Compound, Symmetry, System, Method, Result
Ti₂AgAl₅, P4/mmm, "Fe-for-Al substitution (FeAl) (next to 8 Al and 4 Ti), substituted fraction x = 1/20", HSE03, density of states within about 0.4 eV of the Fermi level 0.346 states/eV per atom; spin polarisation near the Fermi level 1.09 %; net spin moment of the cell 2.447 μB; largest spin moment on one atom 2.955 μB
Y₃Ag₃Al₇Ge, P1, far configuration, DFT (r2SCAN), density of states within about 0.4 eV of the Fermi level 0.367 states/eV per atom